First-principles data

amorphous InGaZnO4, In atom (neighbours O at 2.09, 2.12, 2.21, 2.22, 2.24 and 2.25 Å; nearest metal Zn at 2.97 Å; 6.19 Å from the defect) at an O vacancy (charge +1; the missing O was bonded to 2 Ga and 1 Zn; nearest metals Ga at 2.3 Å, Zn at 2.7 Å, Ga at 3.2 Å, Ga at 3.3 Å and Zn at 3.5 Å) by HSE06 on r2SCAN geometries (remark: not checked against measurements; a learned potential made the glass; this method's Ga and In couplings were 30 to 70% too small in two measured radicals; the isotropic part lacks core polarization; this form is never the stable one in HSE06) => A_iso(¹¹⁵In) 34.1 MHz, ¹¹⁵In HFCC (smallest-magnitude principal component) 33.3 MHz, ¹¹⁵In hyperfine coupling tensor principal component (intermediate in magnitude) 33.4 MHz, ¹¹⁵In A-tensor principal value (largest by absolute value) 35.5 MHz